Simulation summary

Task: estimate the DFT-PBEsol result for a (100) film of CeCoGeH (about 10 Å thick, with La for the outermost Ce).
Answer: electronic density of states near the Fermi level (within about 0.2 eV) 0.691 states/eV per atom

Task: estimate the DFT-HSE06 result for the (110) surface plane of MgAgSn [F-43m, No. 216] (thickness t = 4.6 Å) (remark: doubtful).
Answer: electronic density of states near the Fermi level (within about 0.2 eV) 0.452 states/eV per atom

Q: What does DFT-HSE06 give for the (11-20) surface of PdNi2InSb [P3m1] (4.2 Å film) (remark: doubtful)?
A: The electronic density of states near the Fermi level (within about 0.2 eV) is 0.554 states/eV per atom.

Task: estimate the DFT-PBEsol result for the (111) surface plane of Pt3O4 [Pm-3n, No. 223] (thickness t = 8.1 Å).
Answer: electronic density of states near the Fermi level (within about 0.2 eV) 0.866 states/eV per atom